DFT results

| formula | symmetry | case | functional | remark | mean distance from the doped site to its 2 nearest neighbours [Å] | change in volume per atom [%] |
|---|---|---|---|---|---|---|
| LiWF6 | Fm-3m, cubic | point defect Cl_F, 1 out of 24 | DFT-PBEsol | - | 2.400 | 2.574 |
| cubic perovskite BaMoO3 | Pm-3m, cubic | point defect As_O, 1 out of 24 | DFT-r2SCAN | doubtful: the cell's symmetry or starting geometry may have kept it from a lower structure | 2.235 | 4.031 |